First-principles data

Q: What does rev-vdW-DF2 give for LiSbO2 [C2/c, #15]?
A: The density is 4.30 g/cm3 and the signed distance to the hull of all other phases (positive above) is 49 meV atom⁻¹.

Task: estimate the r2SCANh result for Sn7MoO16 [C2].
Answer: density 6.99 g/cm3 and signed distance to the hull of all other phases (positive above) 35 meV atom⁻¹

Task: estimate the r2SCAN meta-GGA result for Sr3Fe2TeO9 [P-3m1, #164].
Answer: density 5.80 g/cm3, signed distance to the hull of all other phases (positive above) -23 meV atom⁻¹ and atomization energy per atom 5.13 eV atom⁻¹

Q: What does optB86b-vdW give for GdTe3 [Cmcm]?
A: The density is 7.44 g/cm3, the signed distance to the hull of all other phases (positive above) is -14 meV atom⁻¹ and the density of states at the Fermi energy is 0.26 per eV per atom.

Q: What does r2SCAN meta-GGA give for SrMg2Cd9 intermetallic [I41/amd, #141]?
A: The density is 6.90 g/cm3, the signed distance to the hull of all other phases (positive above) is -3 meV atom⁻¹, the atomization energy per atom is 1.42 eV atom⁻¹ and the density of states at the Fermi energy is 0.26 per eV per atom.

Task: estimate the r2SCAN meta-GGA result for Tm5MgIn3 intermetallic [P63/mcm, #193].
Answer: density 8.61 g/cm3, signed distance to the hull of all other phases (positive above) -3 meV atom⁻¹ and density of states at the Fermi energy 0.61 per eV per atom

Task: estimate the r2SCAN meta-GGA result for the calcium nickel germanide Ca2Ni3Ge2 [Pmma, #51].
Answer: density 5.36 g/cm3, signed distance to the hull of all other phases (positive above) -5 meV atom⁻¹, atomization energy per atom 4.20 eV atom⁻¹ and density of states at the Fermi energy 0.55 per eV per atom

Q: What does r2SCAN+rVV10 give for Hg2GeTe4 [I-4, #82]?
A: The density is 7.17 g/cm3, the signed distance to the hull of all other phases (positive above) is -17 meV atom⁻¹ and the atomization energy per atom is 2.35 eV atom⁻¹.

Task: estimate the r2SCAN meta-GGA result for the niobium beryllium carbide Nb4BeC2 [C2/m, #12].
Answer: density 7.16 g/cm3, signed distance to the hull of all other phases (positive above) 193 meV atom⁻¹, atomization energy per atom 6.73 eV atom⁻¹ and density of states at the Fermi energy 0.50 per eV per atom

Q: What does r2SCAN meta-GGA give for Ru4Ir3 intermetallic [P63/m, #176]?
A: The density is 16.87 g/cm3, the signed distance to the hull of all other phases (positive above) is 15 meV atom⁻¹, the atomization energy per atom is 6.69 eV atom⁻¹ and the density of states at the Fermi energy is 0.76 per eV per atom.

Task: estimate the r2SCANh result for Sr16Y7Bi8MnO48 [P-1, #2].
Answer: density 6.46 g/cm3 and signed distance to the hull of all other phases (positive above) 17 meV atom⁻¹

Task: estimate the r2SCAN meta-GGA result for the niobium nickel silicide Nb2NiSi2 [Immm, #71].
Answer: density 7.07 g/cm3, signed distance to the hull of all other phases (positive above) -36 meV atom⁻¹, atomization energy per atom 6.14 eV atom⁻¹ and density of states at the Fermi energy 0.24 per eV per atom